formula, symmetry, case, theory, remark, result
Rh4CuZnGa2, No. 123, "platinum incorporated on the copper sublattice, 1 in 4", r²SCAN, -, DOS within ~0.4 eV of EF 0.584 states/eV per atom
Ba2ThS6(100), No. 137, 8.2 Å film, r²SCAN+SOC, doubtful: it includes the strain energy of another functional's geometry, surface energy per unit area 0.53 J/m^2
In2SbSe, No. 12, -, BEEF-vdW, -, V/N 28.3 A^3/atom
CoPd6Zn, No. 123, "neutral antisite cobalt on the zinc sublattice, 32-atom cell, from the pure elements", GGA-PBEsol, -, formation energy E_f 1.58 eV
CaY4Rh5, P4/mmm, "(101) surface, 10.0 Å film", LDA (VWN), doubtful: it includes the strain energy of another functional's geometry, surface energy per unit area 1.88 J/m^2
TaNbO5, No. 10, -, SCAN, -, theoretical largest energy gap near the Fermi level 2.200 eV; theoretical occupied-unoccupied gap 2.200 eV
Sn2ZrF8, No. 12, "sheet, 2 layers", rVV10, -, cleaving energy 0.33 J/m^2
hexagonal ZrO, P-62m, "Sb substituting for Zr (6-fold site), 11.1% Sb", r²SCAN+SOC, -, DOS within ~0.4 eV of EF 0.183 states/eV per atom
YCu3Ga2, No. 194, -, PET-OMAD-S (machine-learned potential), -, polycrystalline shear modulus in the Voigt-Reuss-Hill approximation 35.42 GPa; polycrystalline Young's modulus (Hill) 94.60 GPa; C11 159.7 GPa; C12 102.7 GPa; C13 56.61 GPa; C33 130.2 GPa
SrCu2B2O6, No. 140, "barium incorporated on the strontium sublattice, 1 in 4", HSE, not the ground state; doubtful: it includes the strain energy of another functional's geometry, energy of substitution 0.09 eV
NaCd4P3(11-20), No. 166, 10.8 Å film, GGA-PBEsol, -, surface energy per unit area 0.61 J/m^2
Na2GaI3, No. 12, -, DFT-LDA, -, theoretical largest energy gap near the Fermi level 2.549 eV; theoretical occupied-unoccupied gap 2.549 eV
InGaSSe, No. 156, "sheet, 4 layers", rVV10, doubtful: the gap is so narrow that the bands may be inverted, harmonic average of the effective mass of holes over crystal directions 1.315 m_0
Pd3Bi3Sb, No. 148, -, GGA-PBEsol, -, DOS within ~0.4 eV of EF 0.477 states/eV per atom
RbK2P, Fm-3m, -, r²SCAN, -, formation energy from the elements -0.31 eV per atom
La3Ni2Ge2(100), No. 71, 8.5 Å film, HSE, -, vacuum work function 3.06 eV
K2MgH3F(100), No. 71, 9.9 Å film, DFT-LDA, doubtful: it includes the strain energy of another functional's geometry, surface energy per unit area 0.50 J/m^2
alpha-SrUO4(11-20), -, 3.9 Å film, HSE, -, theoretical smallest direct gap 4.004 eV
BaMo6Te6, No. 174, "neutral vacancy on the molybdenum sublattice (site 1 of 2), 26-atom cell, from the pure elements", HSE, doubtful: it includes the strain energy of another functional's geometry, formation energy E_f 2.77 eV
MgLaCuZn, No. 216, "silver incorporated on the magnesium sublattice, 1 in 8", N12, doubtful: it includes the strain energy of another functional's geometry, energy of substitution 0.31 eV
FeRh2In(110), No. 225, 6.5 Å film, HSE12s, -, DOS within ~0.2 eV of EF 0.334 states/eV per atom; spin polarisation of the electronic states near the Fermi level -21.17 %; largest single-site spin moment (m_max) 3.891 Bohr magnetons
TaRh3, No. 166, -, GGA-PBEsol, -, DOS within ~0.4 eV of EF 0.599 states/eV per atom; polycrystalline shear modulus in the Voigt-Reuss-Hill approximation 175.8 GPa; polycrystalline Young's modulus (Hill) 439.7 GPa; C11 551.9 GPa; C12 179.1 GPa; C13 151.7 GPa
Cs2RbGaF6, Fm-3m, "(110) surface, 9.7 Å film", r²SCAN+rVV10+SOC, -, theoretical smallest direct gap 5.935 eV
Ba2LaTaO6, No. 148, "antimony incorporated on the tantalum sublattice, 1 in 4", HSE, doubtful: two programs disagree under PBEsol, energy of substitution 5.18 eV